First-principles data

Compound, Method, Remark, "Ta–Cl distance in the transition state, breaking bond [angstrom]", "Imaginary frequency of the transition state (magnitude, rigid slab) [cm^-1]", "q_ads(TS), net Bader charge [e]", "ZPE correction to E_a,fwd [eV]"
the reaction Ta(CH3)2Cl* → Ta(CH3)2* + Cl* on N-terminated ε-TaN(10-11), rev-vdW-DF2, -, 2.89, 41, 0.11, -0.03
elementary step TaCl₅* + * → TaCl₄* + Cl* on Al₃Ta(110) with Al termination, rev-vdW-DF2, the program warned about an electronic state, 3.08, 59, -2.20, -0.01